Simulation summary

crystal & symmetry & method & modulus of elasticity in shear [GPa] & modulus of elasticity [GPa] \\
\hline
famatinite Cu3SbS4 & I-42m, No. 121 & r2SCAN+rVV10 & 29 & 79 \\
Zn3Rh4Ta & P4/mmm, No. 123 & r2SCAN & 91 & 240 \\
Sn4Pd6La & P-6m2, No. 187 & r2SCAN & 24 & 67 \\
La4Bi3Te & I4/mmm & r2SCAN+rVV10 & 31 & 79 \\
ZrHf2N4 & Pnma, No. 62 & r2SCAN+rVV10 & 110 & 283 \\
Al2Pt3La & P6/mmm, No. 191 & r2SCAN & 80 & 207 \\
hexagonal Laves phase Be2Fe & - & r2SCAN & 158 & 353 \\
Mg2NiO3 & C2/m & r2SCAN & 124 & 304 \\
ordered Sc0.5In0.5N & Pmma, No. 51 & r2SCAN & 63 & 167 \\
HfZrRu2 & Fm-3m & r2SCAN & 101 & 259 \\
SbSiTe3 & R-3, No. 148 & r2SCAN & 10 & 25 \\
Ta3RhS6 & P6_322, No. 182 & r2SCAN+rVV10 & 80 & 195 \\
SnZr2Sc & Cmcm, No. 63 & r2SCAN & 45 & 114 \\
VTi4Si3 & P-31m, No. 162 & r2SCAN & 100 & 248 \\
Sn2AgTe3 & P-3m1, No. 164 & r2SCAN+rVV10 & 20 & 54 \\
ScGe & Pnma & r2SCAN & 69 & 167 \\
Ni3Zr2Si & P6_3/mmc, No. 194 & PBEsol & 90 & 233 \\
Ga2CuTa & I4/mmm, No. 139 & r2SCAN & 64 & 169 \\
YZrSb & I4/mmm & r2SCAN & 45 & 114 \\
tetrataenite (NiFe) & - & r2SCAN & 83 & 219 \\
AlScB3 & R-3m, No. 166 & r2SCAN & 127 & 307 \\
Mn6DyGe6 & P6/mmm, No. 191 & r2SCAN & 97 & 235 \\
Cu2AgGeTe4 & I-42m, No. 121 & r2SCAN+rVV10 & 16 & 44 \\
Ru3Mo & P-6m2, No. 187 & LDA & 169 & 436 \\